Calculated properties

Within HSE06 on r2SCAN geometries, a Ga atom (bonded to 4 O; to 5 O without the defect; 2.95 Å from the defect) at an O vacancy (charge 0; the missing O was bonded to 2 Ga; nearest metals Ga at 1.7 Å, Ga at 1.7 Å, Zn at 2.7 Å, Ga at 2.9 Å and Zn at 3.1 Å) in amorphous InGaZnO_x (In/Ga/Zn molar ratio 1/4/1) (remark: such values missed their lab check; a learned potential made the glass) is found to have a nuclear quadrupole coupling constant C_Q of ⁷¹Ga of -30.7 MHz.

Within LAK on r2SCAN geometries, a Ga atom (bonded to 5 O at 1.87 to 2.10 Å) in amorphous indium gallium oxide with an atomic In:Ga ratio of 1:5 (defect-free, melt-quenched sample 7) (remark: such values missed their lab check; a learned potential made the glass) is found to have a nuclear quadrupole coupling constant C_Q of ⁷¹Ga of 21.0 MHz.

Within r2SCAN with semicore states, a Ga atom (bonded to 5 O at 1.84 to 2.10 Å) in amorphous indium gallium oxide with an atomic In:Ga ratio of 1:2 (defect-free, melt-quenched sample 4) (remark: such values missed their lab check; a learned potential made the glass) is found to have a nuclear quadrupole coupling constant C_Q of ⁷¹Ga of 17.8 MHz.

A Ga atom (bonded to 5 O; 3.47 Å from the defect) at an O vacancy (charge +2; the missing O was bonded to 2 In and 1 Ga; nearest metals Ga at 2.6 Å, In at 2.6 Å, In at 2.8 Å, In at 3.2 Å and In at 3.4 Å) in amorphous indium gallium oxide with an atomic In:Ga ratio of 2:1 was studied in HSE06 on r2SCAN geometries (remark: such values missed their lab check; a learned potential made the glass; includes a lasting rearrangement of the glass), where its nuclear quadrupole coupling constant C_Q of ⁷¹Ga equals -14.1 MHz.

Within LAK on r2SCAN geometries, a Ga atom (bonded to 4 O at 1.82 to 1.85 Å) in amorphous In-Ga-Zn oxide (In:Ga:Zn = 2:3:1) (defect-free, quenched sample 5) (remark: such values missed their lab check; a learned potential made the glass) is found to have a nuclear quadrupole coupling constant C_Q of ⁷¹Ga of 10.8 MHz.

Within LAK on r2SCAN geometries, a Ga atom (bonded to 4 O; 2.08 Å from the defect) at an O vacancy (charge +2; the missing O was bonded to 3 Ga; nearest metals Ga at 2.1 Å, Ga at 2.1 Å, Ga at 2.6 Å, Ga at 2.8 Å and Zn at 2.9 Å) in amorphous gallium zinc oxide with an atomic Ga:Zn ratio of 2:1 (remark: such values missed their lab check; a learned potential made the glass) is found to have a nuclear quadrupole coupling constant C_Q of ⁷¹Ga of 26.7 MHz.

A Ga atom (bonded to 5 O; 3.06 Å from the defect) at an O vacancy with one H 2.7 Å away (charge -1; as H on metal; the missing O was bonded to 1 In, 1 Ga and 1 Zn; the metals nearest to the vacant site are In at 1.3 Å, Ga at 1.6 Å, Zn at 2.7 Å, In at 3.1 Å and Ga at 3.4 Å) in a-InGaZnO4 model prepared by cooling at 270 K/ps was studied in HSE06 on r2SCAN geometries (remark: such values missed their lab check; a learned potential made the glass; metals trap two of the electrons, and in HSE06 such forms are almost never as stable as charge +1), where its nuclear quadrupole coupling constant C_Q of ⁷¹Ga equals -14.6 MHz.

Within LAK on r2SCAN geometries, a Ga atom (bonded to 4 O at 1.80 to 1.87 Å) in amorphous gallium zinc oxide with an atomic Ga:Zn ratio of 5:1 (defect-free, melt-quenched sample 7) (remark: such values missed their lab check; a learned potential made the glass) is found to have a nuclear quadrupole coupling constant C_Q of ⁷¹Ga of -7.9 MHz.

A Ga atom (bonded to 5 O; 3.01 Å from the defect) at an O vacancy (charge +2; the missing O was bonded to 3 Ga and 1 Zn; nearest metals Ga at 2.1 Å, Ga at 2.3 Å, Ga at 2.3 Å, Zn at 2.4 Å and Ga at 3.0 Å) in amorphous InGaZnO_x (In/Ga/Zn molar ratio 1/3/2) was studied in r²SCAN (remark: such values missed their lab check; a learned potential made the glass), where its nuclear quadrupole coupling constant C_Q of ⁷¹Ga equals -20.7 MHz and its quadrupolar asymmetry parameter η_Q equals 0.16.

Within HSE06 on r2SCAN geometries, a Ga atom (bonded to 4 O and 1 H; to 4 O without the defect; 1.83 Å from the defect) at an O vacancy with one H 3.3 Å away (charge -1; as H on metal; the missing O was bonded to 2 Ga and 1 Zn; the metals nearest to the vacant site are Ga at 1.6 Å, In at 2.0 Å, Ga at 2.2 Å, Zn at 3.3 Å and In at 3.7 Å) in amorphous InGaZnO_x (In/Ga/Zn molar ratio 10/1/1) (remark: such values missed their lab check; a learned potential made the glass; it may ionize in a larger cell; metals trap two of the electrons, and in HSE06 such forms are almost never as stable as charge +1; includes a lasting rearrangement of the glass) is found to have a nuclear quadrupole coupling constant C_Q of ⁷¹Ga of -6.5 MHz.

Within LAK on r2SCAN geometries, a Ga atom (bonded to 4 O; to 5 O without the defect; 2.39 Å from the defect) at an O vacancy holding one H (charge +1; as H on metal; the missing O was bonded to 2 In and 2 Ga; nearest metals Ga at 2.1 Å, In at 2.2 Å, Ga at 2.4 Å, In at 2.9 Å and In at 3.4 Å) in amorphous indium gallium oxide with an atomic In:Ga ratio of 1:1 (remark: such values missed their lab check; a learned potential made the glass; the structure isn't a minimum in HSE06) is found to have a nuclear quadrupole coupling constant C_Q of ⁷¹Ga of 13.4 MHz.

Within LAK on r2SCAN geometries, a Ga atom (bonded to 4 O at 1.82 to 1.92 Å) (the higher in coupling of 2 such) in amorphous InGaZnO_x (In/Ga/Zn molar ratio 1/2/1) (defect-free, melt-quenched sample 6) (remark: such values missed their lab check; a learned potential made the glass) is found to have a nuclear quadrupole coupling constant C_Q of ⁷¹Ga of 24.7 MHz.

A Ga atom (bonded to 4 O; 3.60 Å from the defect) at interstitial H (charge +1; as a hydroxyl; nearest metals Ga at 2.4 Å, Ga at 2.5 Å, Ga at 2.5 Å, Ga at 2.6 Å and Ga at 3.0 Å) in am-Ga2O3 was studied in HSE06 on r2SCAN geometries (remark: such values missed their lab check; a learned potential made the glass), where its nuclear quadrupole coupling constant C_Q of ⁷¹Ga equals -8.1 MHz.

Within LAK on r2SCAN geometries, a Ga atom (bonded to 3 O; to 4 O without the defect; 2.41 Å from the defect) at an O vacancy holding one H (charge +1; as H on metal; the missing O was bonded to 2 Ga and 1 Zn; nearest metals Ga at 1.7 Å, Zn at 2.1 Å, Ga at 2.4 Å, Zn at 3.5 Å and Zn at 3.6 Å) in amorphous InGaZnO_x (In/Ga/Zn molar ratio 1/1/2) (remark: such values missed their lab check; a learned potential made the glass) is found to have a nuclear quadrupole coupling constant C_Q of ⁷¹Ga of 60.1 MHz.

A Ga atom (bonded to 5 O at 1.89 to 2.07 Å) in amorphous In-Ga-Zn oxide (In:Ga:Zn = 3:1:1) (defect-free, quenched sample 7) was studied in r2SCAN with semicore states (remark: such values missed their lab check; a learned potential made the glass), where its nuclear quadrupole coupling constant C_Q of ⁷¹Ga equals -16.4 MHz.

A Ga atom (bonded to 4 O; 2.50 Å from the defect) at an O vacancy (charge 0; the missing O was bonded to 2 Ga and 1 Zn; nearest metals Zn at 1.5 Å, Ga at 1.6 Å, Ga at 2.5 Å, Zn at 3.0 Å and Ga at 3.3 Å) in amorphous gallium zinc oxide with an atomic Ga:Zn ratio of 1:1 was studied in LAK on r2SCAN geometries (remark: such values missed their lab check; a learned potential made the glass), where its nuclear quadrupole coupling constant C_Q of ⁷¹Ga equals 19.8 MHz.